Computed values

compound, space group, case, theory, remark, result
Cu2GaBS4, I-4, "Sm on Cu's site, site 2c at 0 0.5 0.25, in the growth that favours it most", r2SCAN with HSE06 band edges, further charges may be stable, formation energy with Fermi level at valence band top (charge +2) 1.54 eV; formation energy with Fermi level at valence band top (charge +1) 3.21 eV; formation energy with Fermi level at valence band top (charge 0) 4.86 eV; formation energy with Fermi level at valence band top (charge -1) 7.35 eV; formation energy with Fermi level at valence band top (charge -2) 9.69 eV; formation energy with Fermi level at valence band top (charge -3) 12.51 eV
zinc-blende InP, F-43m, "interstitial Al, in the growth that favours it most", r2SCAN+rVV10 with HSE06 band edges, -, formation energy with Fermi level at valence band top (charge +3) 0.51 eV; formation energy with Fermi level at valence band top (charge +2) 1.22 eV; formation energy with Fermi level at valence band top (charge +1) 2.32 eV; formation energy with Fermi level at valence band top (charge 0) 3.73 eV
double perovskite Sr2MgUO6, -, "V_{Mg}, Δμ at the growth limit of lowest defect ΔH_f", r2SCAN with HSE06 band edges, further charges may be stable, formation energy with Fermi level at valence band top (charge +2) 3.01 eV; formation energy with Fermi level at valence band top (charge +1) 3.76 eV; formation energy with Fermi level at valence band top (charge 0) 4.81 eV; formation energy with Fermi level at valence band top (charge -1) 5.67 eV; formation energy with Fermi level at valence band top (charge -2) 6.78 eV
tetragonal BaSr2GaO4F, No. 140, "Si_{Ga}, Δμ at the growth limit of lowest defect ΔH_f", r2SCAN with HSE06 band edges, further charges may be stable, formation energy with Fermi level at valence band top (charge +1) -3.19 eV